Calculated properties

| Crystal | Case | Functional | Remark | Stable charge across the gap of GaN [e] |
|---|---|---|---|---|
| C on N's site with added H near the interface of SiO2 on the polar faces of GaN | 3.9 Å into the GaN from interface 1, the Ga face, (0001), of GaN against SiO2 | r2SCAN | one site in one model; shallow levels aren't counted | 0.00 |